Calculated properties

crystal, space group, system, method, remark, result
H6CdI2C2N2O2, P-1, -, HSE06+D3, -, calculated widest gap near the Fermi level 3.998 eV; calculated gap between filled and empty levels 3.998 eV
Cu2GeSeTe2, Imm2, "(010) facet, 12.3 Å thick layer", DFT (PBEsol), doubtful, density of states within about 0.2 eV of the Fermi level 0.298 states/eV per atom
Cu3Nb2O8, P-1, "(010) facet, 9.6 Å thick layer", DFT (r2SCAN), not the ground state, mean distance to the nearest neighbour 1.859 Å; distance between the film's outermost nuclei 8.619 Å; shortest distance between two atoms 1.777 Å
SnZrBr6, R-3, -, r2SCAN+D3(BJ)-ATM, -, calculated smallest direct gap 2.080 eV